Calculated properties

With WC, we obtain for ordered W₀.₅Mo₀.₅O₃ (space group No. 4) (+2.25% shear strain between [100] and [010]) an energy difference ΔE with respect to the unstrained lattice of 1.167 meV per atom and a τ of 1.252 GPa.
Calculations on LiAsF6 (space group R-3) (+3.38% shear strain between [11-20] and [1-100]) with PET-OMat-S (machine-learned potential) yield an energy difference ΔE with respect to the unstrained lattice of 0.722 meV per atom and a τ of 0.542 GPa.
Calculations on Ni₃AgCu₂Bi₂ (space group No. 25) (-2.4% uniaxial strain along [010]) with SevenNet-0 (machine-learned potential) (remark: doubtful: it relaxed to a cell whose proportions differ from the given one's by over 8%) yield an energy difference ΔE with respect to the unstrained lattice of 1.120 meV per atom and a uniaxial tensile stress (negative in compression) of -0.871 GPa.
With EAM (force field), we obtain for Mg3Al4 (space group C2/m) (+2% biaxial strain in the (001) plane, other dimensions held) (remark: doubtful: it relaxed to a cell whose proportions differ from the given one's by over 8%) an energy difference ΔE with respect to the unstrained lattice of 4.650 meV per atom and a mean in-plane normal stress in the tension-positive convention of 1.899 GPa.